Simulation summary

The reaction Hf(NEtMe)4 → HfC12H32N4(H)* (in which the surface's O-H bond parts, with what it took from the surface in brackets; Hf(NEtMe)4 = tetrakis(ethylmethylamido)hafnium) at a full inhibitor layer of bis(dimethylamino)dimethylsilane (bound by SiMe2(NMe2)2 + H* → SiC4H12N* + C2H7N; 1.7 per nm²), less one molecule per cell, on a-HfO$_2$ (6.7 OH/nm²) (at a gas pressure of 10 Pa, in a 1.19 nm² simulation cell) was studied in transition-state theory on rev-vdW-DF2//r2SCAN+rVV10 (remark: not checked against measurements; crowded by its periodic images; one patch of a glass that a learned potential made; with estimated vibrations), where its log10 of the rate constant of the reaction from the adsorbed state in s⁻¹ (250 °C) equals 9.5.
wurtzite GaN with Lu on 33.3% of the cation sites ((0001) film at -1% biaxial strain, one quasi-random Ga32Lu16N48 cell, single domain) was studied in DFT (LDA) (remark: not checked against measurements), where its elastic constant C11 equals 271 GPa, its elastic constant C12 equals 145 GPa, its elastic constant C13 equals 129 GPa, its elastic constant C33 equals 245 GPa and its elastic constant C44 equals 64 GPa.
the reaction Ti(CH3)Cl3(g) + 5/2 [AlI3]2(g) + 13/2 H2(g) → Al3Ti(s) + AlCl3(g) + Al(CH3)I2(g) + 13 HI(g) was studied in rev-vdW-DF2 (remark: this method missed its lab check, putting depositions too far uphill), where its electronic reaction energy equals 13.12 eV, its reaction free energy with each gas at 1 bar (200 °C) equals 9.07 eV, its reaction free energy with each gas at 1 bar (300 °C) equals 8.33 eV and its reaction free energy with each gas at 1 bar (400 °C) equals 7.60 eV.
Within scalar-relativistic r2SCAN, a free pair of neutral calcium and tantalum atoms (lowest-lying state found, taken as positive with the positive pole at Ta) is found to have a dipole moment (0.3 Å apart) of 0.07 D, a dipole moment (0.35 Å apart) of -1.85 D, a dipole moment (0.4 Å apart) of -0.95 D, a dipole moment (0.45 Å apart) of -1.14 D, a dipole moment (0.5 Å apart) of -1.33 D and a dipole moment (0.6 Å apart) of -1.23 D.
gaseous NbF5 (name: niobium pentafluoride) was studied in ωB97M-V//ωB97X-D3(BJ), where its F 2p share of the orbital emptied by vertical ionization equals 99 % and its root-mean-square radius of the orbital emptied by vertical ionization equals 1.6 Å.
Within DD-PBE0 on HSE06 geometries, substitutional F on the O site adjacent to a vacant Ga site in beta-Ga$_2$O$_3$ (defect charge +1, electron spin 3/2, Ga site with 4 bonds to O averaging 1.84 Å plus O site with 3 bonds to Ga averaging 1.91 Å, symmetry close to Cs) (remark: the ground state is unsure) is found to have a net spin on all the F atoms of 0.00 electrons, a net spin on all the Ga atoms of -0.05 electrons and a net spin on all the O atoms of 3.05 electrons.
H bound to the N vacancy in Ta$_2$N (tantalum nitride) (space group P$\bar{3}$1m, #162) (lowest in energy of the symmetry-distinct N sites, H–Ta coordination number 6) was studied in RPBE on rescaled r2SCAN geometries (remark: not checked against measurements), where its binding energy of interstitial H to the vacancy (positive if they attract, without zero-point energy) equals 0.61 eV and its binding energy of interstitial H to the vacancy (positive if they attract, with zero-point energy from r2SCAN) equals 0.61 eV.
GaN (wurtzite), Sc content 41.7% of all cation sites, adjacent basal planes filled in turn by Sc (zero stress, Ga$_{28}$Sc$_{20}$N$_{48}$ supercell, homogeneous polarization switching via the layered hexagonal phase) was studied in DFT (r2SCAN) (remark: not checked against measurements), where its switching barrier equals 164.1 meV per formula unit and its energy of the reversed state relative to the start, with the dopants left in place equals -2.7 meV per formula unit.
Within DFT (r2SCAN), an O atom (bonded to 3 In and 1 Ga; 3.04 Å from the defect) at interstitial H (charge +1; as a hydroxyl; nearest metals In at 2.6 Å, In at 2.6 Å, In at 2.8 Å, In at 2.9 Å and In at 3.1 Å) in amorphous 3:1:1 indium-gallium-zinc oxide (remark: such values missed their lab check; a learned potential made the glass) is found to have a quadrupole coupling C_Q of ¹⁷O of 2.75 MHz and a field-gradient asymmetry η of 0.50.
Within ωB97M-V/SMD//B3LYP-D4, the first transition state in the aqueous cleavage of the Si-O bond of Si(NH2)2(OH)-OSiH3 (a cluster model of silicon oxynitride) by HF with H3O⁺ (3 further explicit waters, etchant at 1 mol/L, its parts already together, associative path; at this point: Si-F forms and 2 H transfers) is found to have a Si-O Wiberg bond order (bond to the leaving group) of 0.74, an intrinsic atomic orbital charge on the central Si of 1.86 e, an intrinsic atomic orbital charge on the leaving O of -1.01 e and a Si-F Wiberg bond order (forming bond) of 0.18.
copper impurity at the CSL Σ5 (310)[001] symmetric tilt boundary in fcc aluminum (one Al atom replaced by solute per 1.01 nm² of GB, 3.0 Å from the boundary plane) was studied in DFT (r2SCAN) (remark: this method missed its lab check), where its segregation energy from a substitutional site in bulk Al (negative if bound) equals -0.01 eV.
The reaction Ru(tmm)(CO)3 → Ru(tmm)(CO)2* + CO (Ru(tmm)(CO)3 = tricarbonyl(trimethylenemethane)ruthenium) at a full inhibitor layer of bis(dimethylamino)dimethylsilane (bound by SiMe2(NMe2)2 + H* → SiC4H12N* + C2H7N; 3.1 per nm²) on a-Ta$_2$O$_5$ (4.7 OH/nm²) (at a gas pressure of 10 Pa, in a 1.27 nm² simulation cell) was studied in transition-state theory on HSE06-D3(BJ)//r2SCAN+rVV10 (remark: not checked against measurements; from a constrained structure, not a true saddle; one patch of a glass that a learned potential made; the final products' energy is unknown; the slab has a lower form; with estimated vibrations), where its log10 of the net rate per site in s⁻¹, ignoring competing reactions (150 °C) equals -50.3, its log10 of the net rate per site in s⁻¹, ignoring competing reactions (250 °C) equals -40.9 and its log10 of the net rate per site in s⁻¹, ignoring competing reactions (350 °C) equals -34.4.
Within r2SCAN+rVV10, the reaction Ru(EtCp)(dmpd) → C14H19Ru* + H* (by C-H scission; Ru(EtCp)(dmpd) = (2,4-dimethylpentadienyl)(ethylcyclopentadienyl)ruthenium) at a full inhibitor layer of 3-hexyne (bound by hexyne → C6H9* + ½ H2; 3.2 per nm²) on bare Ru(0001) slab (1.57 nm² of surface per supercell) (remark: not checked against measurements) is found to have a transition-state energy (relative to the separated reactants) of 1.52 eV, an activation barrier (from the adsorbed state) of 2.24 eV and a shift of the transition-state energy by the inhibitor (inhibited less uninhibited surface, each at its best site) of 3.17 eV.
Within hybrid DFT (HSE06), O_i in amorphous InGaZnO$_4$ with a low mass density of 4.75 g/cm³ (at a site where it rests at charge 0 as a peroxide ion, with O bonded to Zn at 1.96 Å, Ga at 2.13 Å, and O bonded to Zn at 2.02 Å, In at 2.16 Å, Fermi level at the conduction band minimum, against ½O2) (remark: a learned potential made the glass; not checked against measurements, and a related check on crystals missed; a single hole may be bound too weakly; one site in one model) is found to have a formation energy (charge -1) of -0.18 eV.
Within r2SCAN ΔSCF on r2SCAN+rVV10 geometries, an N atom (bonded to 2 C and Hf) of intact adsorbed HfCp(NMe2)3 on O(2×1)/Mo(110) with threefold-hollow adsorption at θ_O = 0.5 (surface concentration Γ = 0.89 nm⁻²) (remark: its lab check passed, but had no case like this; at best metastable, as a reacted form is lower; the hole is probably overscreened in this small cell) is found to have a core-level N 1s binding energy (from the Fermi level, calibrated to one measured line) of 397.81 eV.
Within r2SCAN on r2SCAN+rVV10 geometries, an unsupported 6-cation-layer slab model of the rutile (P42/mnm) TiO$_2$ (101) surface ((2×1) surface cell of 50 Å², 7 H$_2$O adsorbed per side) (remark: not checked against measurements; some molecules are loosely bound and turn easily; sensitive to the arrangement of H) is found to have a magnitude of the difference between its faces' vacuum levels of 0.12 eV.
Within ωB97X-D3(BJ), the transition state of the gas-phase protolysis HfCl4 + CH3OH → Hf(CH3O)Cl3 + HCl (singlet path) is found to have a magnitude of the imaginary frequency of 354 cm-1 and a total Hirshfeld charge on the first reactant's atoms of -0.03 e.
the splitting of the silicon model compound Si(OH)$_3$-SiH$_3$ at the Si-Si bond by the F⁻ anion in water (2 additional explicit water molecules, 1 M etchant, associative mechanism) was studied in ωB97M-V/SMD//B3LYP-D4 (remark: this method missed its lab check; B3LYP-D4 and ωB97M-V disagree, so the saddle may be misplaced), where its Gibbs energy barrier at 25 °C (largest rise from the reactants or any minimum reached first) equals 35.0 kJ/mol, its log10 of the Eyring rate per bond in s⁻¹ (25 °C, 1 mol/L of etchant) equals 6.7 and its log10 of the second-order Eyring rate constant per bond in L mol⁻¹ s⁻¹ (25 °C, dilute limit) equals 6.7.
Within optB88-vdW//rev-vdW-DF2, the (210) face of HfSi (hafnium silicide) (space group Pnma, #62) (outer planes as cut: Si2/Si2/Hf2/Hf2 at depths of 0.0/1.7/1.9/2.4 Å, axes: 6.9 × 3.8 × 5.2 Å) (remark: not checked against measurements) is found to have a surface energy (at mid-range chemical potentials) of 2.16 J/m².
the vapor-phase ligand metathesis of ScCl$_3$ with AlH(CH$_3$)$_2$ giving ScHCl$_2$ and Al(CH$_3$)$_2$Cl was studied in PW6B95-D3(BJ)//ωB97X-D3(BJ) (remark: not checked against measurements), where its reaction enthalpy at 298 K equals 49.5 kJ/mol.
Within DFT (LDA), perovskite-phase SrTiO$_3$ with Zr occupying 1 of the Ti sites in 4 formula units (film orientation: (001), in-plane lattice: clamped to SrVO$_3$, space group: P4, axes: pseudocubic with a ≤ b) (remark: not checked against measurements; for one orientation of the dopants) is found to have a lattice constant a of 3.776 Å, a lattice constant b of 3.776 Å, a lattice constant c of 4.053 Å, a volume per formula unit of 57.80 Å³ and a mean bond angle at the anions that join octahedra of 164.6 degrees.
The band of the antisymmetric deformation of CH3 bonded to Ga (4 modes per cell) at the reacting site after the step O-H* + GaMe3 → O-GaMe2* + CH4 on Q³ α-cristobalite SiO$_2$(101) surface (4.9 SiOH nm⁻²) (computational cell 1.6 nm² in area) was studied in DFT-PBEsol (remark: not checked against measurements; the product may have lower forms; rough, from few k-points), where its infrared intensity (per cell, summed over both in-plane directions) equals 12 km/mol.
interstitial O near the interface of orthorhombic HfO2(100) on amorphous SiO2 (6.2 Å into the amorphous SiO2 from interface 2, bonded to 2 Si at charge 0, bonded to 2 Si at charge -2) was studied in HISS (remark: one site in one model; the defect moves or rebonds away from this site; its depth differs with its charge; the same calculation in HSE06 missed its lab check), where its effective correlation energy U (charge -1) equals -0.63 eV.
Within B3LYP-D4/C-PCM, the first intermediate in the aqueous cleavage of the Si-Si bond of Si(SiH3)F2-SiH3 (a cluster model of silicon) by F⁻ with NH4⁺ (3 further explicit waters, etchant at 1 mol/L, its parts already together, associative path; at this point: adduct) is found to have a Si-Si distance (bond to the leaving group) of 2.356 Å.
Within r2SCAN on r2SCAN+rVV10 geometries, a free-standing (111) film of 5 cation layers cut from polar orthorhombic (Pca21) ZrO2 (polar axis c, with 1 × (O replaced by 2 Cl) on each face per 46 Å² cell) (remark: not checked against measurements) is found to have an energy of the crystal that it was cut from relative to the bulk monoclinic (P21/c) phase of 50.0 meV per cation.
Within r2SCAN with spin–orbit coupling, intermetallic PtHg$_4$ (space group Im$\bar{3}$m, #229) (relaxed using the r2SCAN functional) is found to have a mean Fermi velocity of 6.48 ×10⁵ m/s.
Within LDA on r2SCAN+rVV10 geometries, a short-circuited VN(001)/KNbO$_3$(001)/VN(001) heterostructure with KNbO$_3$ in the tetragonal P4mm phase (17 cation planes thick, ending in KO, rock-salt VN strained to fit the film, abrupt single-domain model, polarity named as it started) (remark: not checked against measurements; the film lost most of its polarization as it relaxed; carriers spilled into the film in r2SCAN+rVV10, so barriers and fields reflect a pinned band edge, not the interface; rough, as the potential in the film isn't linear) is found to have an out-of-plane electric field in the film (negative if it opposes the polarization) of -0.1 MV/cm.
Within a mean-field microkinetic model on optB88-vdW//rev-vdW-DF2 (worse than guessing on published processes), thermal Al$_3$Ta ALD with the precursor TaCl$_5$ pulsed before the co-reactant AlH$_3$(N(CH$_3$)$_3$) on aluminum-terminated Al$_3$Ta(110) (doses: 10 Pa for 2 s then 100 Pa for 10 s, with 5 s purges) (remark: this model missed its lab check; some by-products' volatility is assumed; saturation is unsure, as dense layers rebuild the surface; the cycles deposit an excess of the co-reactant's metal, off the film's composition; the amount may depend on the film's assumed reach; the co-reactant alone keeps depositing its own metal) is found to have a net Al growth per cycle (300 °C) of 21000 atoms/nm², a net Ta growth per cycle (300 °C) of 12 atoms/nm², a net Al growth per cycle (400 °C) of 300000 atoms/nm² and a net Ta growth per cycle (400 °C) of 16 atoms/nm².
Within DFT (r2SCAN), a Ga atom (bonded to 4 O; 2.82 Å from the defect) at interstitial H (charge -1; as a hydroxyl; nearest metals Zn at 2.5 Å, In at 2.7 Å, Ga at 2.8 Å, In at 2.8 Å and In at 3.0 Å) in amorphous 1:3:2 indium-gallium-zinc oxide (remark: not checked against measurements; a learned potential made the glass; metals trap two of the electrons, and in HSE06 such forms are almost never as stable as charge +1; includes a lasting rearrangement of the glass; without the cell's charged background, about 0.2 eV higher per unit of positive charge; with the core hole its sign may differ) is found to have an initial-state Ga 1s binding-energy shift (relative to its element's mean in the defect-free film) of -0.17 eV and an initial-state Ga 1s binding-energy shift (relative to the same atom without the defect) of 0.04 eV.
Within r2SCAN with semicore states, an O atom (bonded to 4 In at 2.18 to 2.30 Å) in In-Zn-O in the amorphous phase (In:Zn at. ratio 2:1) (quenched, defect-free, sample ID 1) (remark: such values missed their lab check; a learned potential made the glass) is found to have a quadrupole coupling C_Q of ¹⁷O of -1.81 MHz.
Within ωB97X-D3(BJ), gaseous Cr(CO)5 (name: pentacarbonylchromium) is found to have a Hirshfeld charge on the Cr atom of 0.29 e, a least positive Hirshfeld charge on one carbonyl ligand of -0.11 e and a most positive Hirshfeld charge on one carbonyl ligand of -0.04 e.
Within transition-state theory on r2SCAN+rVV10, the reaction [C6H6N]* + MoCl5 → Cl* + [C6H6N]MoCl4 at a full inhibitor layer of aniline (bound by aniline → C6H6N* + ½ H2; 4.3 per nm²) on clean NiAl(110) (at a gas pressure of 10 Pa, in a 0.92 nm² simulation cell) (remark: not checked against measurements; other bonds change too; with estimated vibrations) is found to have a Arrhenius activation energy of desorption of the gaseous product (400 °C) of 1.23 eV, a log10 of the prefactor of desorption of the gaseous product in s⁻¹ (400 °C) of 19.0 and a log10 of the rate constant of desorption of the gaseous product in s⁻¹ (400 °C) of 9.8.